DFT results

When a neutral Kr interstitial in Cs2S (Pnma) (48-atom cell, Cs-rich) is calculated with r²SCAN+SOC (remark: doubtful: it includes the strain energy of another functional's geometry), the ΔEf is 1.36 eV.

When a neutral Cl self-interstitial (Cl_i) in CsLiTeCl6 (#149) (27-atom cell, from the pure elements) is calculated with LAK (remark: doubtful: it includes the strain energy of another functional's geometry), the ΔEf is 0.65 eV.

We ran SCAN+rVV10 on a neutral Sn-site vacancy (V_Sn) (next to 2 Ge and 2 Si) in Sn3GeSi2 (#119) (30-atom cell, from the pure elements) (remark: doubtful: it includes the strain energy of another functional's geometry) and found that its ΔEf is 3.35 eV.

We ran r²SCAN+rVV10 on a neutral La-site vacancy (V_La) in LaNiO3 (#74) (40-atom cell, from the pure elements) (remark: doubtful: it includes the strain energy of another functional's geometry) and found that its ΔEf is 12.22 eV.

We ran rVV10 on a neutral Li interstitial defect (Li_i) in In4Se3S (#25) (32-atom cell, from the pure elements) (remark: doubtful) and found that its ΔEf is -0.89 eV.

We ran vdW-DF3-opt2 on a neutral Sc-site vacancy (V_Sc) in CaScSb (#139) (30-atom cell, from the pure elements) (remark: doubtful: it includes the strain energy of another functional's geometry) and found that its ΔEf is 0.69 eV.

When a neutral Hg vacancy (site 1 of 4) in Hg8STe7 (Fmm2) (32-atom cell, from the pure elements) is calculated with MACE-MPA-0 (machine-learned potential), the ΔEf is 0.63 eV.

When a neutral Ge-site vacancy (V_Ge) in Sr3Ga3Ge2TaO14 (#150) (46-atom cell, from the pure elements) is calculated with DFT (PBEsol), the ΔEf is 10.39 eV.

When a neutral Sr-site vacancy (V_Sr) (next to 3 Ca, 12 Rh and 1 Sr) in Sr3CaRh8 (#8) (36-atom cell, from the pure elements) is calculated with DFT (PBEsol), the ΔEf is 3.23 eV.

We ran r²SCAN+D3(BJ) on a neutral Ga-on-Al antisite (Ga_Al) (site 1 of 2) in GaAl3Sb4 (#25) (32-atom cell, from the pure elements) and found that its ΔEf is 0.05 eV.

We ran TM on a neutral Ta-on-Nb antisite (Ta_Nb) in Ta4Nb (#87) (25-atom cell, Nb-rich) (remark: doubtful: it includes the strain energy of another functional's geometry) and found that its ΔEf is 0.03 eV.

When a neutral Ca-site vacancy (V_Ca) in CaTi2Ir2 (#139) (25-atom cell, from the pure elements) is calculated with hybrid DFT (HSE06) (remark: doubtful: it includes the strain energy of another functional's geometry), the ΔEf is 3.49 eV.

When a neutral Si-on-Sn antisite in Si2GeSn (I212121) (32-atom cell, from the pure elements) is calculated with DFT (PBEsol), the ΔEf is -0.17 eV.

When a neutral Se-site vacancy (V_Se) (site 7 of 7) in In5Ga3TeSe7 (#156) (48-atom cell, from the pure elements) is calculated with r²SCAN+D3(BJ), the ΔEf is 3.58 eV.

We ran DFT (LDA) on a neutral Zn vacancy (site 1 of 8) in Zn8S3Te5 (Pm) (32-atom cell, from the pure elements) (remark: doubtful: it includes the strain energy of another functional's geometry) and found that its ΔEf is 2.25 eV.

When a neutral Cu vacancy in Sc2Cu2Bi (P4/mbm) (30-atom cell, from the pure elements) is calculated with PET-OMat-S (machine-learned potential) (remark: doubtful: it relaxed to a cell whose proportions differ from the given one's by over 8%), the ΔEf is 0.57 eV.

When a neutral Ta-site vacancy (V_Ta) in TaFeAs (#62) (24-atom cell, from the pure elements) is calculated with MACE-MPA-0 (machine-learned potential), the ΔEf is 0.86 eV.

When a neutral Co-site vacancy (V_Co) in FeCo3Ni3 (#176) (28-atom cell, from the pure elements) is calculated with hybrid DFT (HSE06) (remark: doubtful: it includes the strain energy of another functional's geometry), the ΔEf is 1.41 eV.

When a neutral In-on-Al antisite (site 3 of 4) in InAl4P4As (Imm2) (30-atom cell, from the pure elements) is calculated with DFT (r2SCAN), the ΔEf is 0.75 eV.

We ran DFT (PBEsol) on a neutral Pt-site vacancy (V_Pt) (site 2 of 3) in Pt5Cu7 (#12) (36-atom cell, Pt-rich) and found that its ΔEf is 1.63 eV.

When a neutral Sr-site vacancy (V_Sr) in Ba3Sr2Al5Sn (#187) (33-atom cell, from the pure elements) is calculated with SevenNet-0 (machine-learned potential), the ΔEf is 1.04 eV.

When a neutral Se-site vacancy (V_Se) (next to 5 Pb and 1 Sn) in Pb5Sn2Se7 (#2) (28-atom cell, from the pure elements) is calculated with PET-OMat-S (machine-learned potential), the ΔEf is 2.16 eV.

We ran SevenNet-0 (machine-learned potential) on a neutral Ir-on-Ti antisite (Ir_Ti) in Ti2Ir6B (#123) (36-atom cell, from the pure elements) and found that its ΔEf is 3.02 eV.

When a neutral Nb-on-Ge antisite (Nb_Ge) (next to 8 Nb and 2 Ta) in TaNb4Ge3 (#15) (32-atom cell, from the pure elements) is calculated with hybrid DFT (HSE06) (remark: doubtful: it includes the strain energy of another functional's geometry), the ΔEf is 2.45 eV.

We ran mBEEF on a neutral Te-site vacancy (V_Te) (site 4 of 5) in CdHg3ZnTe5 (#8) (30-atom cell, from the pure elements) (remark: doubtful: it includes the strain energy of another functional's geometry) and found that its ΔEf is 2.65 eV.

We ran r²SCAN+rVV10 on a neutral Zn-site vacancy (V_Zn) in WFe4Zn (#216) (24-atom cell, from the pure elements) and found that its ΔEf is 2.76 eV.

We ran DFT (LDA) on a neutral Mo-site vacancy (V_Mo) (site 4 of 7) in Ti3Mo13 (#38) (32-atom cell, Ti-rich) (remark: doubtful: it includes the strain energy of another functional's geometry) and found that its ΔEf is 4.07 eV.

When a neutral C interstitial defect (C_i) in ZnAl (#129) (32-atom cell, Al-rich) is calculated with SevenNet-0 (machine-learned potential), the ΔEf is 1.18 eV.

We ran SOGGA on a neutral Ti-site vacancy (V_Ti) (site 2 of 3) in NbTi5Si6 (#71) (24-atom cell, from the pure elements) (remark: doubtful: it includes the strain energy of another functional's geometry) and found that its ΔEf is 2.33 eV.

When a neutral Al-on-Co antisite (Al_Co) in CoAl5 (#140) (24-atom cell, Co-rich) is calculated with DFT (PBEsol), the ΔEf is 3.26 eV.

We ran GAM on a neutral S-site vacancy (V_S) (site 4 of 4) in Hf2ZrTaS8 (#10) (24-atom cell, from the pure elements) (remark: doubtful: it includes the strain energy of another functional's geometry) and found that its ΔEf is 1.75 eV.

We ran DFT (LDA) on a neutral Al vacancy (site 7 of 8) in Ti3CuAl8 (Imm2) (24-atom cell, from the pure elements) (remark: doubtful: it includes the strain energy of another functional's geometry) and found that its ΔEf is 2.21 eV.